Computed values

Q: What does optB88-vdW//rev-vdW-DF2 give for Ru(Me-amd)2(CO)2 adsorbed on Ru(0001) precovered with 12.6 Si per nm² (1.59 nm² cell, Me-amd: N,N'-dimethylacetamidinate) (remark: the same calculation in rev-vdW-DF2 missed its lab check on clean surfaces; the surface itself rearranges; an adsorbed state may be short-lived; the layer has a lower arrangement that the search missed; the search may have missed a lower arrangement of the layer; the clean surface was searched harder than the layer; it binds differently on the clean surface)?
A: The change in adsorption energy relative to the clean surface (positive = weaker binding) is 3.48 eV.

Q: What does RPBE//rev-vdW-DF2 give for SiHCl₃ adsorbed on the Si-terminated (110) face of Mo₃Si after preadsorption of 3.7 N(CH₃)₂ species per nm² (1.35 nm² cell) (remark: the same calculation in rev-vdW-DF2 missed its lab check on clean surfaces; the search may have missed a lower arrangement of the layer; it binds differently on the clean surface)?
A: The change in adsorption energy relative to the clean surface (positive = weaker binding) is 0.05 eV.

Task: estimate the rev-vdW-DF2 result for CH₃O on acac-precovered Rh(111) (1.9 acac/nm²) (1.57 nm² cell, acac: acetylacetonate) (remark: this method missed its lab check on clean surfaces; the clean surface's cell may differ in width).
Answer: change in adsorption energy relative to the clean surface (positive = weaker binding) -0.02 eV

Q: What does r2SCAN+rVV10//rev-vdW-DF2 give for SiH₂Cl adsorbed on Si-terminated MnP-type RhSi(011) (axes b < a < c) precovered with 12.6 Si per nm² (1.58 nm² cell) (remark: the same calculation in rev-vdW-DF2 missed its lab check on clean surfaces; an adsorbed state may be short-lived; the search may have missed a lower arrangement of the layer)?
A: The change in adsorption energy relative to the clean surface (positive = weaker binding) is 0.68 eV.

Q: What does optB88-vdW//rev-vdW-DF2 give for CH₃ on acac-precovered Ir(211) (1.6 acac/nm²) (1.82 nm² cell, acac: acetylacetonate) (remark: the same calculation in rev-vdW-DF2 missed its lab check on clean surfaces; the layer has a lower arrangement that the search missed; the search may have missed a lower arrangement of the layer; the clean surface's cell may differ in width)?
A: The change in adsorption energy relative to the clean surface (positive = weaker binding) is 0.07 eV.

Q: What does RPBE//rev-vdW-DF2 give for MoO₂(C5H7O2)2 on the Mo(321) surface precovered with 7.8 H per nm² (1.67 nm² cell, acac: acetylacetonate) (remark: the same calculation in rev-vdW-DF2 missed its lab check on clean surfaces; an adsorbed state may be short-lived)?
A: The change in adsorption energy relative to the clean surface (positive = weaker binding) is 1.15 eV.

Q: What does RPBE//rev-vdW-DF2 give for atomic Co adsorbed on Co/Si-terminated CoSi(100) precovered with 15.4 Si per nm² (1.56 nm² cell) (remark: the same calculation in rev-vdW-DF2 missed its lab check on clean surfaces; the surface itself rearranges; the layer is metastable; the clean surface's cell may differ in width)?
A: The change in adsorption energy relative to the clean surface (positive = weaker binding) is -2.15 eV.